First-principles data

| formula | system | theory | remark | result |
|---|---|---|---|---|
| low-k organosilicate glass (SiCOH) with a 2:3 CH3:Si ratio (Si27C18O45H54 supercell) | reaction Si-CH3 + NH3 → Si-NH2 + CH4 of one molecule with one Si-CH3 bond, at one 1.83 Å Si–C linkage selected for a low-energy final state, target Si bonded to 3 O and 1 C, leaving C to 3 H and 1 Si, with Si–C–X angles of 110°, 111° and 113° | PBE0-D3(BJ) on r2SCAN+rVV10 geometries | the glass is a bond-switching model | theoretical gap of the cell at Γ (before the molecule comes) 7.88 eV; theoretical gap of the cell at Γ (with the molecule beside it, before it reacts) 7.03 eV; theoretical gap of the cell at Γ (at the transition state) 6.05 eV; theoretical gap of the cell at Γ (in the product) 6.82 eV |
| a-SiCN:H with 39 at.% H (modeled as Si36N22C28H54) | reaction Si-N + NH3 → Si-NH2 + H-N of one molecule with one Si-N bond, cleavage of one typical 1.77 Å bond between the attacked Si (bonded to 1 N, 3 C) and N (bonded to 3 Si, at 113° and 119° to the cleaved bond) | PBE0-D3(BJ) on r2SCAN+rVV10 geometries | the glass is a bond-switching model | theoretical gap of the cell at Γ (before the molecule comes) 5.49 eV; theoretical gap of the cell at Γ (with the molecule beside it, before it reacts) 5.44 eV; theoretical gap of the cell at Γ (at the transition state) 5.19 eV; theoretical gap of the cell at Γ (in the product) 5.39 eV |
| Si28B6P4O75 model of BPSG with three B and two P for every 14 Si | reaction Si-O + H2 → Si-H + H-O of one molecule with one Si-O bond, for cleavage of one 1.61 Å bond selected for a low transition-state energy, where the attacked Si has 4 O neighbors and the departing O has 2 Si neighbors, with an Si–O–Si angle of 149° | PBE0-D3(BJ) on r2SCAN+rVV10 geometries | the glass is a bond-switching model | theoretical gap of the cell at Γ (before the molecule comes) 7.63 eV; theoretical gap of the cell at Γ (with the molecule beside it, before it reacts) 7.67 eV; theoretical gap of the cell at Γ (at the transition state) 6.71 eV; theoretical gap of the cell at Γ (in the product) 7.70 eV |
| vitreous ZrO2 | reaction Zr-O + H2O → Zr-OH + H-O of one molecule with one Zr-O bond, at a typical 2.02 Å bond making Zr–O–Zr angles of 107° and 145°, target Zr bonded to 7 O, leaving O to 3 Zr | PBE0-D3(BJ) on r2SCAN+rVV10 geometries | a learned potential made the glass; the attacked bond doesn't fully break | theoretical gap of the cell at Γ (at the transition state) 5.75 eV; theoretical gap of the cell at Γ (in the product) 5.81 eV |
| vitreous Zr2Al2O7 | reaction Zr-O + H2O → Zr-OH + H-O of one molecule with one Zr-O bond, one bond chosen for a low-lying TS, d(Zr–O) = 2.18 Å, ∠Zr–O–Zr = 104° and 133° from this bond, 6 O on the attacked Zr, 3 Zr on the leaving O | PBE0-D3(BJ) on r2SCAN+rVV10 geometries | a learned potential made the glass | theoretical gap of the cell at Γ (before the molecule comes) 5.81 eV; theoretical gap of the cell at Γ (with the molecule beside it, before it reacts) 5.88 eV |
| amorphous SiO2 with one OH group to six Si (modelled as Si36O75H6) | reaction Si-O + HF → Si-F + H-O of one molecule with one Si-O bond, at one 1.61 Å bond picked as typical, with the attacked Si bonded to 4 O, and the leaving O to 2 Si at an angle of 156° to the bond | PBE0-D3(BJ) on r2SCAN+rVV10 geometries | the glass is a bond-switching model; the attacked bond doesn't fully break | theoretical gap of the cell at Γ (at the transition state) 8.11 eV; theoretical gap of the cell at Γ (in the product) 8.05 eV |
| organosilicate glass (SiCOH) with 25% of the bridging O atoms replaced by CH2 (Si32C16O48H32 supercell) | reaction Si-C + H2O → Si-OH + H-C of one molecule with one Si-C bond, scissile bond of 1.84 Å chosen to give a low-energy transition structure, attacked Si center bearing 2 O and 2 C, departing C bearing 2 H and 2 Si, angled 105°, 113° and 122° from that bond | PBE0-D3(BJ) on r2SCAN+rVV10 geometries | the glass is a bond-switching model | theoretical gap of the cell at Γ (before the molecule comes) 7.01 eV; theoretical gap of the cell at Γ (with the molecule beside it, before it reacts) 6.96 eV; theoretical gap of the cell at Γ (at the transition state) 6.50 eV; theoretical gap of the cell at Γ (in the product) 7.00 eV |
| amorphous Nb2O5 | reaction Nb-O + H2O → Nb-OH + H-O of one molecule with one Nb-O bond, at one 2.05 Å bond picked as typical, with the attacked Nb bonded to 7 O, and the leaving O to 2 Nb at an angle of 110° to the bond | PBE0-D3(BJ) on r2SCAN+rVV10 geometries | a learned potential made the glass | theoretical gap of the cell at Γ (before the molecule comes) 4.86 eV; theoretical gap of the cell at Γ (with the molecule beside it, before it reacts) 4.85 eV |